Simulation summary

| crystal | space group | case | method | remark | total magnetic moment per atom [μ_B/atom] |
|---|---|---|---|---|---|
| Fe2Co | P-3m1 | (11-20) surface, 7.9 Å film | r2SCAN+rVV10 | - | 2.48 |
| Sr₄TiCoO₈ | Cmmm | - | PBEsol | - | 0.07 |
| NiCu | - | thin (001)-oriented layer, ~12 Å thick | PBEsol | - | 0.14 |
| ScCr₂Ga₄(101) surface | I4/mmm | t_film = 7.8 Å | PBEsol | doubtful | 0.01 |